- (110) La2MgY surface (P4mm), film thickness 10.4 Å: DFT-r2SCAN surface energy per unit area 0.83 J/m2
- (001) La4Se5Y surface (I4/m), film thickness 11.9 Å: DFT (LDA) (remark: doubtful) DOS within ~0.2 eV of EF 0.560 states/eV per atom
- (100) C4MoTi4 surface (I4/m), film thickness 13.5 Å: DFT-r2SCAN DOS within ~0.2 eV of EF 0.467 states/eV per atom
- I4In2KNa (P2/m), In_Na⁰, periodic cell with 32 atoms: B3PW91 calculated maximum bandgap in the neighbourhood of the Fermi energy 3.265 eV, calculated electronic gap between occupied and empty levels 3.265 eV
- YScZn6 (P4/mmm), Hg substituting for Zn (next to 8 Zn), 1 in 24: DFT-PBEsol substitutional energy 0.09 eV
- Sr3Al2MoO9 (P-3m1), N substituting for O (next to 1 Al and 1 Mo), 11.1% N: DFT-HSE06 calculated electronic gap between occupied and empty levels 0.000 eV
- (001) Ba2Ga2Pd surface (C2/m), film thickness 10.6 Å: DFT (LDA) DOS within ~0.2 eV of EF 0.747 states/eV per atom
- CNTa2 (P-6m2), V_C⁰, periodic cell with 36 atoms: DFT-r2SCAN DOS within ~0.4 eV of EF 0.475 states/eV per atom
- HfNbSi6Ti (Cm), V_Si⁰ (next to 4 Hf, 4 Si and 1 Ti), periodic cell with 36 atoms: DFT-r2SCAN DOS within ~0.4 eV of EF 0.543 states/eV per atom
- RuSb3Zr5 (P63/mcm), Ru_Zr⁰ (7-fold site), relative to the pure elements, supercell of 36 atoms: DFT-PBEsol defect formation enthalpy ΔHf 1.35 eV
- CuPZr3 (Cmcm): DFT-HSE06 DOS within ~0.4 eV of EF 0.602 states/eV per atom
- (101) Ga4HfV2 surface (I4/mmm), film thickness 8.0 Å: DFT-PBEsol work function Φ 4.64 eV
- Sc2AsSe (P63/mmc): DFT-r2SCAN formation enthalpy -1.79 eV/atom
- (11-20) CsLaTe2 surface (R-3m), film thickness 11.7 Å: DFT-HSE06 electron affinity χ 2.44 eV
- AlO3V (P21/m): DFT-HSE06 (remark: not the ground state) cell parameter a 5.020 Å, lattice parameter b 3.123 Å, c-axis lattice parameter 7.115 Å, density 3.869 g cm⁻³, average nearest-neighbour interatomic distance 1.851 Å, interaxial angle β in the conventional cell 104.3 °
- VMo2NbS8 (Cm), neutral S-on-Mo antisite (site 1 of 2), 24-atom cell: BEEF-vdW DOS within ~0.4 eV of EF 0.468 states/eV per atom
- Be2Te3Zn (Cc), V_Be⁰ (site 2 of 2), relative to the pure elements, supercell of 36 atoms: MACE-MPA-0 (machine-learned potential) defect formation enthalpy ΔHf 1.76 eV
- (110) Al5FeRu4 surface (P4/mmm), film thickness 6.3 Å: DFT-PBEsol average nearest-neighbour interatomic distance 2.512 Å, extent of the slab's atomic coordinates along the surface normal 4.236 Å, min. internuclear distance 2.409 Å
- Ba4Sb3 (I-43d): LAK DOS within ~0.4 eV of EF 0.962 states/eV per atom
- (11-20) CaSeTeY surface (R3m), film thickness 8.4 Å: WC calculated bandgap 0.00 eV
- eta-Cu3OTi3, Ga_Cu (6-fold site), 1 out of 12: DFT-PBEsol DOS within ~0.4 eV of EF 0.884 states/eV per atom
- Ge4S2SnTe3 (Cm), O_S (3-fold site), 1 out of 6: DFT-HSE06 (remark: doubtful: the cells may differ in a second way, such as a distortion that only some of them made, so their differences needn't come from the stated change) cell parameter a 7.581 Å, lattice parameter b 4.251 Å, c-axis lattice parameter 16.48 Å, volume change per atom 1.945 %
- Bi3Ga3Zr10 (P-62m), V_Ga⁰, relative to the pure elements, supercell of 32 atoms: PET-MAD-S 1.6 (machine-learned potential) defect formation enthalpy ΔHf 3.48 eV
- BaLuAgS3 (Cmcm): PBEsol+U CBM effective mass 0.64 m0
- (110) H6OsSr2 surface (Fm-3m), film thickness 10.7 Å: DFT-r2SCAN electron affinity χ 1.72 eV
- Ge5Si3C2 (Imm2), (100) surface, 3.6 Å film: DFT (LDA) (remark: doubtful) work function Φ 4.48 eV
- Ag2BaSe2SiTe2 (Fmm2), Cl_Se, 1 out of 8: DFT-HSE06 calculated maximum bandgap in the neighbourhood of the Fermi energy 0.944 eV, calculated electronic gap between occupied and empty levels 0.000 eV
- (110) HfMo4Ta5 surface (P4/mmm), film thickness 4.5 Å: HSE12 work function Φ 4.53 eV
- B11 AgTi, Na_Ti, 1 out of 16: PET-MAD-S 1.6 (machine-learned potential) substitutional energy 2.28 eV
- O7SrV3 (Pmmn): vdW-DF max. atomic spin moment ms 0.991 Bohr magnetons
- (010) GePdZr surface (P21/m), film thickness 7.9 Å: DFT-PBEsol work function Φ 4.32 eV
- Ge3Pt5Si2Ti5 (R3m), Au_Pt (site 2 of 5), 20% Au-doped: r²SCAN+D3(BJ) total spin magnetic moment of the cell 1 Bohr magnetons, max. atomic spin moment ms 0.778 Bohr magnetons